Calculated properties

| compound | system | method | remark | quadrupole coupling C_Q of ⁷¹Ga [MHz] | field-gradient asymmetry η |
|---|---|---|---|---|---|
| amorphous InGaZnO4 (cooled at 270 K/ps) | Ga atom (bonded to 4 O; to 5 O without the defect; 2.81 Å from the defect) at interstitial H (charge -1; as a hydroxyl; nearest metals Ga at 2.5 Å, Ga at 2.6 Å, Zn at 2.6 Å, In at 2.7 Å and Ga at 2.8 Å) | r²SCAN | such values missed their lab check; a learned potential made the glass; it may ionize in a larger cell; metals trap two of the electrons, and in HSE06 such forms are almost never as stable as charge +1; includes a lasting rearrangement of the glass | -15.3 | 0.51 |